Computed values

GGA-PBEsol predicts that an Ag_{Pd} center in PdHfSi (Pnma, #62) (1 in 8) has a computed gap between the highest occupied and lowest unoccupied levels of 0.000 eV.
PBEsol0 gives Co substituting for Ge in wurtzite GeC (P63mc) (1 in 24) a computed gap between the highest occupied and lowest unoccupied levels of 1.483 eV, a total magnetic moment per cell of 1 μB and a largest local magnetic moment (spin contribution) of 1.208 μB.
GGA-PBEsol predicts that SnPb₄Se₅ (C2/m, #12) has a computed gap between the highest occupied and lowest unoccupied levels of 0.025 eV.
GGA-PBE predicts that a Ga_{Si} center (next to 1 Ge and 3 Si) in ordered Si₀.₅Ge₀.₅ (P2₁/m, #11) (under -1.2% of biaxial strain in the (001) plane ({110} on the underlying cubic axes), 25% Ga) has a computed gap between the highest occupied and lowest unoccupied levels of 0.000 eV.
GGA-PBEsol predicts that GeSc₂SeTe₃ (Imm2, #44) has a computed gap between the highest occupied and lowest unoccupied levels of 0.133 eV.
GGA-PBE gives a Ga_{Cd} center (site 2 of 4) in Cd₄Mg₂Se₃Te₃ (P3m1, #156) (1 in 12) (remark: doubtful: the moment doesn't fit the electron count, so bands are partly filled on this k-mesh) a computed gap between the highest occupied and lowest unoccupied levels of 0.000 eV.
GGA-PBEsol predicts that Mn substituting for Sc (site 1 of 2) in Sc4Y3N7 (C2/m) (1 in 12) (remark: doubtful: the moment doesn't fit the electron count, so bands are partly filled on this k-mesh) has a computed gap between the highest occupied and lowest unoccupied levels of 0.000 eV.
HSE06@PBE predicts that a Ga_{In}⁰ center in ordered In₀.₅Ga₀.₅S (P6̄m2, #187) (32-atom cell) has a computed gap between the highest occupied and lowest unoccupied levels of 1.827 eV.
HSEsol predicts that BiSb3SeTe5 (Cm) has a computed gap between the highest occupied and lowest unoccupied levels of 0.178 eV.
HSE06@PBE gives a Va_{In}⁰ center (4-fold site) in GaInO₃ (Cm, #8) (30-atom cell) a computed gap between the highest occupied and lowest unoccupied levels of 0.964 eV, a total magnetic moment per cell of 3 μB and a largest local magnetic moment (spin contribution) of 0.473 μB.
revPBE predicts that AgInSeTe (I212121) has a computed gap between the highest occupied and lowest unoccupied levels of 0.045 eV.
GGA-PBEsol predicts that C substituting for N (site 2 of 5) in Ga6N5P (Cm) (20% C) has a computed gap between the highest occupied and lowest unoccupied levels of 0.000 eV.
WC gives a Ga_{As}⁰ center (site 3 of 3) in Ga₂In₂As₃Sb (Pm, #6) (32-atom cell) a computed gap between the highest occupied and lowest unoccupied levels of 0.000 eV.
MS2 predicts that Hf substituting for Ti (site 1 of 2) in MnNiTi2O6 (R3) (1 in 8) (remark: not the ground state) has a computed gap between the highest occupied and lowest unoccupied levels of 1.046 eV.
GGA-PBEsol gives ordered MoS₀.₅Te₁.₅ (P3m1, #156) a computed gap between the highest occupied and lowest unoccupied levels of 0.187 eV.
rev-vdW-DF2 gives a Sb_{Te} center (site 3 of 7) in ordered MoSe₀.₂₅Te₁.₇₅ (P3m1, #156) (1 in 21) a computed gap between the highest occupied and lowest unoccupied levels of 0.000 eV.
PBE+D3(BJ) gives a neutral Sb-on-Te antisite (site 2 of 4) in BiSb3Se2Te4 (Cm) (30-atom cell) a computed gap between the highest occupied and lowest unoccupied levels of 0.000 eV.
GGA-PBE gives a Br_{Na}⁰ center in BiNaF₂Br₂ (P4mm, #99) (under +2% of biaxial strain in the (001) plane, 24-atom cell) a computed gap between the highest occupied and lowest unoccupied levels of 0.438 eV.
LDA gives a Va_{Mo}⁰ center in 2H-molybdenum(IV) sulfide (P6₃/mmc, #194) (under +2% of biaxial strain in the (0001) plane, 24-atom cell) (remark: doubtful: the moment doesn't fit the electron count, so bands are partly filled on this k-mesh) a computed gap between the highest occupied and lowest unoccupied levels of 0.000 eV.
r²SCAN+rVV10 gives Sb substituting for Te in NaAuTe (P63/mmc) (1 in 8) a computed gap between the highest occupied and lowest unoccupied levels of 0.000 eV.
PBE+D3 gives Sb₂SeTe₂ (P1, #1) a computed gap between the highest occupied and lowest unoccupied levels of 0.196 eV.
HSE06@PBE gives a neutral Ge vacancy (site 3 of 3) in Ge3Sn2SiN8 (Pm) (28-atom cell) a computed gap between the highest occupied and lowest unoccupied levels of 0.616 eV, a total magnetic moment per cell of 4 μB and a largest local magnetic moment (spin contribution) of 0.349 μB.
GGA-PBEsol gives CSi7 (Pmm2) a computed gap between the highest occupied and lowest unoccupied levels of 0.000 eV.
PBEsol+U predicts that C substituting for N (next to 3 Al) in Al3V3N8 (R3) (12.5% C) has a computed gap between the highest occupied and lowest unoccupied levels of 0.000 eV.